We ran optB86b-vdW on r2SCAN geometries on vacancy-mediated migration of Li in platinum dialuminide (space group Fm-3m, cubic) (on Al's site, paired with a vacancy of Al) (remark: not checked against measurements; activation energies built on it missed their lab check) and found that its barrier to long-range 3D migration is 0.89 eV and its E_saddle,max (solute hops) − E_min (solute–vacancy pair) is 0.23 eV.
We ran DFT-r2SCAN on diffusion of the interstitial B in bulk L12 Al3Sc (remark: not checked against measurements) and found that its migration energy is 1.74 eV.
We ran optB86b-vdW on r2SCAN geometries on Ta_i diffusion in Nb4N3 (space group I4/mmm, tetragonal) (remark: not checked against measurements) and found that its in-plane migration barrier, (001) plane is 1.04 eV, its upper limit on the migration energy for diffusion in all three dimensions is 3.04 eV, its dissolution energy of Ta at the rate-limiting saddle point (reference: bulk tantalum) is 8.51 eV, its energy cost of the true interstitial over the most stable form, where it replaces a host atom on its site is 0.26 eV and its Em for the direct interstitial mechanism, solute never residing on a host site is 2.77 eV.
When Ru migration by the vacancy mechanism in NbAl3 (space group I4/mmm) (starting from Ru on Al's site and a vacancy of Al, whose lowest pair has Ru moved to Nb's site) is calculated with DFT-r2SCAN (remark: not checked against measurements; activation energies built on it missed their lab check), the in-plane migration barrier, (001) plane is 1.12 eV, the upper limit on the migration energy for diffusion in all three dimensions is 1.75 eV and the E_saddle,max (solute hops) − E_min (solute–vacancy pair) is 1.12 eV.
We ran PBEsol on r2SCAN geometries on vacancy-mediated migration of Sb in rhenium (space group P63/mmc, hexagonal) (on Re's site, paired with a vacancy of Re) (remark: not checked against measurements) and found that its diffusion barrier along [001] is 2.13 eV, its upper limit on the migration energy for diffusion in all three dimensions is 2.16 eV, its E_saddle,max (solute hops) − E_min (solute–vacancy pair) is 1.00 eV and its impurity–vacancy binding energy (positive if attractive) is 0.67 eV.
When diffusion of the pair of substitutional Mg and a vacancy on Ni sites in bulk MnP-type NiSi is calculated with DFT-PBEsol (remark: not checked against measurements; a path might leave an antisite behind), the migration energy is 2.28 eV.
When diffusion of the interstitial B along the (103)[010] symmetric tilt grain boundary in C11b MoSi2 is calculated with RPBE (remark: not checked against measurements), the diffusion barrier along [010] is 2.53 eV, the diffusion barrier along [-301] is 2.60 eV, the lowest-direction migration energy relative to bulk is 0.73 eV and the migration barrier in the easiest direction minus the bulk's, plus the segregation energy is 0.08 eV.
We ran RPBE on r2SCAN geometries on vacancy-mediated migration of Bi in titanium silicon carbide (space group P63/mmc, hexagonal) (on Si's site, paired with a vacancy of Si) (remark: not checked against measurements; activation energies built on it missed their lab check) and found that its in-plane migration barrier, (001) plane is 0.73 eV and its E_saddle,max (solute hops) − E_min (solute–vacancy pair) is 0.73 eV.
We ran RPBE on r2SCAN geometries on Ir migration by the vacancy mechanism in TaSi2 (space group P6222) (on Si's site, paired with a vacancy of Si) (remark: not checked against measurements; activation energies built on it missed their lab check) and found that its diffusion barrier along [001] is 0.94 eV, its upper limit on the migration energy for diffusion in all three dimensions is 1.13 eV and its E_saddle,max (solute hops) − E_min (solute–vacancy pair) is 0.94 eV.
We ran DFT-PBEsol on the Ni adatom on Ni/Si-terminated δ-Ni2Si(101) (ideal cut, lowest-energy termination) (remark: the same calculation in r2SCAN missed its lab check on pure metals' adatoms; uses lower magnetic states in which it wasn't relaxed) and found that its diffusion barrier Em along [010] is 0.69 eV, its diffusion activation energy parallel to [010], including the defect formation energy, for the stoichiometric crystal at 300 °C is 1.33 eV and its migration energy barrier Em along [010] with respect to the path's lowest metastable configuration is 0.28 eV.
When vacancy-mediated migration of Re in Ni2Al3 (space group P-3m1, trigonal) (on Ni's site, paired with a vacancy of Ni) is calculated with PBEsol on r2SCAN geometries (remark: not checked against measurements; activation energies built on it missed their lab check), the in-plane migration barrier, (001) plane is 2.55 eV, the upper limit on the migration energy for diffusion in all three dimensions is 2.76 eV and the E_saddle,max (solute hops) − E_min (solute–vacancy pair) is 2.55 eV.
When vacancy-mediated migration of Fe in zirconium carbide (space group Fm-3m, cubic) (on Zr's site, paired with a vacancy of Zr) is calculated with optB86b-vdW on r2SCAN geometries (remark: not checked against measurements; a lower path may be missing; activation energies built on it missed their lab check), the barrier to long-range 3D migration is 4.22 eV and the E_saddle,max (solute hops) − E_min (solute–vacancy pair) is 4.11 eV.
When vacancy-mediated migration of Ga in hafnium nitride (space group Fm-3m, cubic) (on Hf's site, paired with a vacancy of Hf) is calculated with RPBE on r2SCAN geometries (remark: not checked against measurements; activation energies built on it missed their lab check), the barrier to long-range 3D migration is 3.05 eV and the E_saddle,max (solute hops) − E_min (solute–vacancy pair) is 0.82 eV.
We ran DFT-HSE06 on F_i diffusion in rhombohedral lanthanum aluminate (space group R-3c, rhombohedral) (path: the lowest for long-range travel within one plane, charge +1) (remark: depends on the cell's size; not checked against measurements) and found that its migration barrier is 2.37 eV.
When vacancy-mediated migration of K in nickel monoaluminide (space group Pm-3m, cubic) (on Ni's site, paired with a vacancy of Ni) is calculated with optB86b-vdW on r2SCAN geometries (remark: not checked against measurements; an upper bound; activation energies built on it missed their lab check), the barrier to long-range 3D migration is 2.56 eV and the E_saddle,max (solute hops) − E_min (solute–vacancy pair) is 0.24 eV.
When Pt migration by the vacancy mechanism in OsAl (space group Pm-3m) (on Al's site, paired with a vacancy of Al) is calculated with RPBE on r2SCAN geometries (remark: not checked against measurements; a lower, disordered structure isn't counted; an upper bound; activation energies built on it missed their lab check), the barrier to long-range 3D migration is 3.95 eV and the E_saddle,max (solute hops) − E_min (solute–vacancy pair) is 1.47 eV.
We ran DFT-HSE06 on Pt_i diffusion in bromellite (beryllium oxide) (path: the lowest for long-range travel within one plane, charge 0) (remark: not checked against measurements) and found that its migration barrier is 1.13 eV.
When Os migration by the interstitial mechanism in NbSi2 (space group P6222) is calculated with DFT-r2SCAN (remark: not checked against measurements), the diffusion barrier along [001] is 1.77 eV, the barrier to long-range 3D migration is 1.97 eV and the dissolution energy of Os at the rate-limiting saddle point (reference: bulk osmium) is 4.80 eV.
We ran optB86b-vdW on r2SCAN geometries on Be_i diffusion in trinickel silicide (space group Pm-3m, cubic) (remark: not checked against measurements) and found that its in-plane migration barrier, (001) plane is 0.66 eV, its barrier to long-range 3D migration is 0.75 eV and its dissolution energy of Be at the rate-limiting saddle point (reference: bulk beryllium) is 2.71 eV.
When Ag migration by the vacancy mechanism in ZrB2 (space group P6/mmm) (on Zr's site, paired with a vacancy of Zr) is calculated with HSE06 on r2SCAN geometries (remark: not checked against measurements; a hybrid on so coarse a k-mesh is unreliable in a metal; activation energies built on it missed their lab check), the in-plane migration barrier, (001) plane is 4.77 eV.
When diffusion of the interstitial B along the (211) twin boundary in θ-CuAl2 is calculated with RPBE (remark: not checked against measurements), the diffusion barrier along [01-1] is 1.16 eV, the activation energy for in-plane migration normal to [01-1] is 1.16 eV, the lowest-direction migration energy relative to bulk is 0.90 eV and the migration barrier in the easiest direction minus the bulk's, plus the segregation energy is 0.38 eV.
When Sn migration by the vacancy mechanism in Ta2C (space group P-3m1) (on Ta's site, paired with a vacancy of Ta) is calculated with DFT-r2SCAN (remark: not checked against measurements; activation energies built on it missed their lab check), the in-plane migration barrier, (001) plane is 4.48 eV, the upper limit on the migration energy for diffusion in all three dimensions is 6.63 eV and the E_saddle,max (solute hops) − E_min (solute–vacancy pair) is 4.48 eV.
We ran DFT-PBEsol on migration of the Co_Ta–V_Ta pair in θ-tantalum nitride (path: the lowest for long-range travel within one plane) (remark: a doubtful electronic state; not checked against measurements) and found that its migration barrier is 2.94 eV.
When Zn_i diffusion in titanium diboride (space group P6/mmm, hexagonal) is calculated with optB86b-vdW on r2SCAN geometries (remark: not checked against measurements), the in-plane migration barrier, (001) plane is 1.79 eV, the barrier to long-range 3D migration is 2.27 eV, the energy cost of the true interstitial over the most stable form, where it replaces a host atom on its site is 1.58 eV and the Em for the direct interstitial mechanism, solute never residing on a host site is 0.21 eV.
We ran DFT-r2SCAN on vacancy-mediated migration of Cd in ScAl (space group Pm-3m, cubic) (on Sc's site, paired with a vacancy of Sc) (remark: not checked against measurements; the whole cell distorts, so it may depend on the cell's size; an upper bound; activation energies built on it missed their lab check) and found that its barrier to long-range 3D migration is 1.52 eV and its E_saddle,max (solute hops) − E_min (solute–vacancy pair) is 1.13 eV.
We ran DFT-HSE06 on migration of the S_Si–V_Si pair in 3C-silicon carbide (path: the lowest for long-range travel, charge 0) (remark: not checked against measurements) and found that its migration barrier is 4.73 eV, its migration volume (positive if pressure raises the barrier) is 1.3 Å3, its minimum ∂Em/∂ε_biax over orientations, (001) plane, tensile strain positive is -145 meV/%, its highest slope of migration energy vs. tensile biaxial strain in the (001) plane among hop orientations is 211 meV/%, its lowest (signed) strain coefficient of the migration energy among orientations, under uniaxial tension along [110] is -89 meV/% and its largest (most positive) strain coefficient of the migration energy among orientations, under uniaxial tension along [110] is 166 meV/%.
When Au_i diffusion in rhodium silicide (space group Pnma, orthorhombic) (axes b < a < c) is calculated with optB86b-vdW on r2SCAN geometries (remark: not checked against measurements), the diffusion barrier along [010] is 0.85 eV, the barrier to long-range 3D migration is 1.69 eV and the dissolution energy of Au at the rate-limiting saddle point (reference: bulk gold) is 4.46 eV.
We ran RPBE on diffusion of the interstitial O along the Σ7 (321)[-111] symmetric tilt grain boundary in CsCl-type RuAl (remark: not checked against measurements) and found that its diffusion barrier along [-111] is 0.91 eV, its diffusion barrier along [1-45] is 1.50 eV, its lowest-direction migration energy relative to bulk is -0.35 eV and its migration barrier in the easiest direction minus the bulk's, plus the segregation energy is -1.39 eV.
When Sb_i diffusion in hafnon (hafnium silicate) (path: the lowest for long-range travel along one line, charge +3) is calculated with DFT-r2SCAN (remark: not checked against measurements), the migration barrier is 1.82 eV.
We ran DFT-r2SCAN on Ti_i diffusion in cubic yttrium oxide (path: the lowest for long-range travel, charge +2) (remark: not checked against measurements) and found that its migration barrier is 2.09 eV and its migration volume (positive if pressure raises the barrier) is 3.8 Å3.
When K migration by the vacancy mechanism in WSi2 (space group I4/mmm) (on Si's site, paired with a vacancy of Si) is calculated with PBEsol on r2SCAN geometries (remark: not checked against measurements; activation energies built on it missed their lab check), the in-plane migration barrier, (001) plane is 1.47 eV, the upper limit on the migration energy for diffusion in all three dimensions is 2.34 eV and the E_saddle,max (solute hops) − E_min (solute–vacancy pair) is 0.31 eV.
We ran DFT-r2SCAN on Pt migration by the vacancy mechanism in TaB2 (space group P6/mmm) (on Ta's site, paired with a vacancy of Ta) (remark: not checked against measurements; the ideal crystal is unstable in this method; activation energies built on it missed their lab check) and found that its in-plane migration barrier, (001) plane is 5.18 eV, its upper limit on the migration energy for diffusion in all three dimensions is 7.58 eV and its E_saddle,max (solute hops) − E_min (solute–vacancy pair) is 5.18 eV.